Calculated properties

Ir (space group Fm-3m), cleavage through a sheet of Hf on Ir sites in the (111) plane, 3.91 Hf per nm² or 1 per 4 primitive cells of the plane, neutral cell, cut between atomic planes 2.22 Å apart | r2SCAN (remark: not checked against measurements) | change in rigid work of separation per Hf atom relative to the pure crystal 0.18 eV | maximum traction under rigid separation 41.0 GPa | relative change in maximum cleavage stress compared with the pristine crystal -3.3 %